Computed values

At the r2SCAN level, Mn substitution for Si at the (111) TB in MnP-type NiSi (substituting for Si 1.1 Å from the boundary plane, one solute atom per 1.14 nm²) (remark: not checked against measurements) shows a bulk-to-segregation-site energy difference for the solute, substitutional in bulk NiSi as reference (negative = exothermic segregation) of 0.37 eV.